Calculated properties

When the neutral point defect $\mathrm{Mo_{W}}$ in Mo3 W1 [No. 223] (32 atoms per supercell) is calculated with HSE06, the average DOS within approximately ±0.4 eV of the Fermi level is 0.409 states/eV per atom.
We ran HSE06 on a neutral Zn vacancy (next to 8 Au and 4 Zn) in NbAu2Zn3 [P4/mmm] (24-atom cell) and found that its average DOS within approximately ±0.4 eV of the Fermi level is 0.360 states/eV per atom.
When the point defect $\mathrm{Sn_{Al}}$ in Al1 Mo1 V6 [No. 200] (substitution level 1/4) is calculated with r²SCAN, the average DOS within approximately ±0.4 eV of the Fermi level is 0.982 states/eV per atom.
When the point defect $\mathrm{Mg_{Zn}}$ in Pt3 Rh1 Zn4 [No. 123] (substitution level 1/16) is calculated with PBEsol, the average DOS within approximately ±0.4 eV of the Fermi level is 0.253 states/eV per atom.
When Ba2Pd6SiP [R-3m] is calculated with PBEsol, the average DOS within approximately ±0.4 eV of the Fermi level is 0.367 states/eV per atom.
When the point defect $\mathrm{Mn_{Co}}$ (site 1 of 2) in C14 Laves phase TaCo$_2$ (substitution level 1/24) is calculated with r²SCAN, the average DOS within approximately ±0.4 eV of the Fermi level is 1.226 states/eV per atom, the spin polarization near the Fermi level is -15.01 %, the net μ$_{spin}$ per cell is 37.25 μ_B and the largest local magnetic moment (spin contribution) is 2.812 μ_B.
When cubic Pt$_3$Al is calculated with r2SCAN+SOC, the average DOS within approximately ±0.4 eV of the Fermi level is 0.567 states/eV per atom.
We ran SG4 on a neutral Zr vacancy in Al4Hf2ZrC6 [R-3m] (52-atom cell) and found that its average DOS within approximately ±0.4 eV of the Fermi level is 0.270 states/eV per atom.
When the point defect $\mathrm{P_{C}}$ (site 1 of 3) in C3 Ge1 Si4 [No. 31] (substitution level 1/12) is calculated with PBEsol, the average DOS within approximately ±0.4 eV of the Fermi level is 0.177 states/eV per atom.
When the point defect $\mathrm{Cd_{Nb}}$ (4-fold site) in Nb3 Si2 [No. 127] (substitution level 1/18) is calculated with r²SCAN, the average DOS within approximately ±0.4 eV of the Fermi level is 0.464 states/eV per atom.
We ran HSE06 on the neutral point defect $\mathrm{V_{Ti}}$ (site 4 of 4) in Te5 Ti3 [No. 2] (32 atoms per supercell) and found that its average DOS within approximately ±0.4 eV of the Fermi level is 0.393 states/eV per atom.
When A15 Nb3Pt [Pm-3n] is calculated with LDA+SOC, the average DOS within approximately ±0.4 eV of the Fermi level is 1.113 states/eV per atom.